| Compound | Symmetry | Method | Remark | Result |
|---|---|---|---|---|
| C13H10BrClN2PdS | #2 | r2SCAN+rVV10 | - | convex hull distance ΔE_hull 343 meV per atom; cohesive energy 4.93 eV atom⁻¹; density ρ 2.21 g cm⁻³ |
| tetragonal MnFeAs | #129 | r2SCAN meta-GGA | - | real part of the dielectric constant at a wavelength of 633 nm 3.6; imaginary part of the relative permittivity at 633 nm 22 |
| strontium iridium palladium germanide (Sr2IrPd3Ge4) | #115 | r2SCAN meta-GGA | metallic, and in good metals electrons carry most of the heat | bulk-to-shear modulus ratio 2.93; longitudinal sound velocity 4.13 km s⁻¹; transverse wave speed c_T 2.00 km s⁻¹; v_m 2.25 km s⁻¹; Debye temperature T_D 249 K; κ_L,min 0.63 W/m·K |
| NiTi2(PO4)3 | R-3c | HSE06 hybrid DFT | - | theoretical band gap 0.48 eV |